Formula & Space group & System & Method & Remark & Result \\
\hline
double perovskite Ba$_{2}$MnMoO$_{6}$ & Fm$\bar{3}$m & - & r2SCAN+U & - & calculated band gap E$_{g}$ 1.53 eV \\
orthorhombic Cs$_{2}$GeTe$_{4}$ & Pnma & - & HSE06+D3 & with a line 83% as strong at 170 cm⁻¹ & frequency of the highest-intensity Raman-active mode at the HSE06 level 131 cm⁻¹ \\
Mg6Au & Cmcm & - & DFT-r2SCAN & - & formation enthalpy -0.23 eV atom⁻¹ \\
Zn3V2O8 & Cmce & temperature: 300, mass of: Zn, mass: 24.3 & Boltzmann equation in r2SCAN, with Zn's mass set to 24.3 & - & average lattice thermal conductivity at 300 K (BTE, r2SCAN) with the atomic mass of one element changed 4.43 W/m-K; largest eigenvalue of κ$_{lat}$ (r2SCAN, phonon BTE, T = 300 K, one element's mass altered) 5.40 W/m-K; smallest principal component of the lattice thermal conductivity tensor at 300 K from the Boltzmann transport equation with r²SCAN and a modified mass for one element 3.93 W/m-K; r2SCAN-BTE phonon thermal conductivity anisotropy factor (highest/lowest direction) at 300 K after changing the atomic mass of one element 1.37; mean phonon thermal conductivity of the isotopically pure crystal at 300 K from the Boltzmann transport equation in r2SCAN, with the mass of one element altered 4.44 W/m-K; mean fractional linewidth ⟨Γ/ω⟩ at T = 300 K from the phonon BTE (r2SCAN, one element assigned a different mass) 3.38 % \\
rhombohedral La$_{2}$ZnNiO$_{6}$ & R$\bar{3}$ & compare: mixture & DFT-PBEsol & - & electronic band gap from the PBE functional revised for solids (PBEsol) 1.01 eV \\
cubic HfNb$_{2}$Mo(210) & Fm$\bar{3}$m & - & DFT-r2SCAN & - & work function 3.85 eV \\
NiIr3O6 & P2/m & - & DFT-r2SCAN & - & shear modulus 88 GPa; tensile modulus 235 GPa \\
tetragonal ZnIn$_{2}$SnP$_{4}$ & I$\bar{4}$2m & - & r2SCANh & - & atomic volume 24.0 Å^3/atom \\
monoclinic IrSbSe$_{4}$ & C2/m & - & r2SCAN+rVV10 & - & ρ 7.28 g cm⁻³; formation energy ΔE$_{cp}$ relative to the most competing phases -20 meV atom⁻¹; cohesion energy 3.87 eV atom⁻¹ \\
monoclinic KBaGdMo$_{3}$O$_{12}$ & C2 & - & r2SCAN+U & without LO-TO splitting & top zone-centre optical mode 941 cm⁻¹ \\
hexagonal Mg$_{5}$(PO$_{4}$)$_{3}$F & P6$_{3}$/m & - & DFT-r2SCAN & - & magnetic moment per atom 0.00 μ_B/atom \\
pseudobrookite cobalt dititanate & - & - & DFT-PBEsol & - & ρ 4.36 g cm⁻³; formation energy ΔE$_{cp}$ relative to the most competing phases 82 meV atom⁻¹ \\
orthorhombic ScHfSi$_{2}$ & Amm2 & - & r2SCAN, from the Fermi surface & - & mean plasma energy ħω_p 3.52 eV \\
monoclinic Tb(SH)S & P2$_{1}$/m & - & DFT-HSE06 & 4f levels left out & calculated band gap E$_{g}$ 2.97 eV \\
trigonal Al$_{4}$V$_{2}$O$_{9}$ & P$\bar{3}$c1 & - & r2SCAN+U & - & frequency of the lowest-lying optical mode 83 cm⁻¹ \\
rhombohedral KMgAsO$_{4}$ & R$\bar{3}$ & - & DFT-r2SCAN & - & atomic volume 14.9 Å^3/atom \\
zincblende mercury telluride & - & - & Meep, on r2SCAN+rVV10 & - & wire-grid polarization extinction ratio (PER) at 365 nm 17.6 dB; wire-grid pass-axis transmission (365 nm) 69 % \\
tetragonal Sr$_{3}$Nb$_{2}$O$_{7}$ & I4/mmm & - & DFT-r2SCAN & - & ρ 5.55 g cm⁻³; formation energy ΔE$_{cp}$ relative to the most competing phases 12 meV atom⁻¹; cohesion energy 6.25 eV atom⁻¹; DOS at the Fermi level 0.21 per eV per atom \\
defect chalcopyrite CdGa2Te4 & I-4 & - & DFT-HSE06 & - & calculated smallest direct gap 2.02 eV \\
rhombohedral TiV$_{2}$C$_{2}$ & R$\bar{3}$m & - & DFT-r2SCAN & - & bulk modulus B 237 GPa \\
hexagonal Zr$_{6}$ZnBi$_{2}$ & P$\bar{6}$2m & - & DFT-r2SCAN & - & ρ(300 K) 43.6 μΩ cm \\
hexagonal BaGaGe & P6$_{3}$/mmc & - & r2SCAN, intrinsic part, bands filled at 300 K & - & r2SCAN spin Hall conductivity with spin polarization parallel to the spin current 18 ħ/e S/cm; intrinsic spin Hall conductivity calculated with r²SCAN 3 ħ/e S/cm \\
CoAl6Si2 & P-62m & - & phonons alone in r2SCAN, at 300 K & - & electron MFP at 300 K (r²SCAN, incl. SOC correction if any) 16.4 nm; phonon-limited electrical resistivity at 300 K 11.88 μΩ cm \\
monoclinic SiPN$_{3}$ & P2$_{1}$ & - & DFT-r2SCAN & - & shear modulus 117 GPa; tensile modulus 277 GPa \\